Sn2LaKO6 (#123) / revTPSS (remark: doubtful: it includes the strain energy of another functional's geometry) / formation energy: -2.25 eV/atom